Calculated properties

Task: estimate the DFT-HSE06 result for NaYAs2O7 (C2) (-2% uniaxial strain along [100]).
Answer: theoretical E_g 5.87 eV

Q: What does HSE12s+SOC give for SnSi₃CGe₃ (R3m, no. 160)?
A: The average DOS within approximately ±0.2 eV of the Fermi level is 0.015 states/eV per atom.

Task: estimate the DFT-HSE06 result for AgPF₄ (P4/mmm, no. 123).
Answer: theoretical E_g 2.85 eV

Task: estimate the MACE-MPA-0 (machine-learned potential) result for zinc palladium phosphide (ZnPdP) (F4̄3m, no. 216).
Answer: lowest zone-center optical phonon frequency (negative if imaginary) 80.26 cm⁻¹

Task: estimate the PET-OMAD-S (machine-learned potential) result for cesium calcium arsenide (CsCa₄As₃) (P4/mmm, no. 123).
Answer: elastic modulus C11 55.09 GPa, elastic modulus C12 12.88 GPa, elastic modulus C13 10.42 GPa, elastic modulus C33 35.82 GPa and elastic modulus C44 0.13 GPa

Q: What does PET-OMat-S (machine-learned potential) give for chalcopyrite CdSnAs2 (I-42d) (-1% biaxial strain in the (100) plane)?
A: The lowest zone-center optical phonon frequency (negative if imaginary) is 34.33 cm⁻¹.

Task: estimate the DFT-HSE06 result for Al2NP (P3m1) (at 2.5 GPa).
Answer: theoretical E_g 0.34 eV

Task: estimate the DFT-HSE06 result for Li2Sr2PAs (P-6m2).
Answer: theoretical E_g 1.97 eV

Task: estimate the DFT-PBEsol result for Pb3SrO4 (Cmmm).
Answer: formation energy per atom -1.43 eV/atom

Q: What does DFT-PBEsol give for dimagnesium titanate (Mg₂TiO₄) (C2/m, no. 12)?
A: The formation energy per atom is -2.88 eV/atom.
Experiment gives Mg2TiO4 (Fd-3m) a formation enthalpy of -2165 kJ/mol (298 K).

Q: What does DFT-PBEsol give for hafnium tin oxide (HfSnO₄) (P2/c, no. 13)?
A: The compression modulus is 172 GPa.

Q: What does DFT-PBEsol give for intermetallic TaZrCrRu (P4mm, no. 99)?
A: The v_L (polycrystal) is 5.368 km/s, the shear sound speed (polycrystalline) is 2.778 km/s and the θ_D from elastic constants is 369.8 K.

Q: What does DFT (LDA) give for zirconium copper silicide (ZrCu₂Si₂) (I4/mmm, no. 139) (remark: doubtful: it includes the strain energy of another functional's geometry)?
A: The formation energy per atom is -0.54 eV/atom.

Q: What does DFT-HSE06 give for vanadium nitride (V₄N) (Cmmm, no. 65)?
A: The theoretical E_g is 0.00 eV.

Task: estimate the HSEsol result for intermetallic HfZr₃Pd₆Ag₂ (I4mm, no. 107).
Answer: volume per atom 17.0 Å³ per atom

Q: What does DFT-PBEsol give for SrZn3Ga (I4mm) (remark: without LO-TO splitting)?
A: The top zone-centre optical mode is 184 cm⁻¹.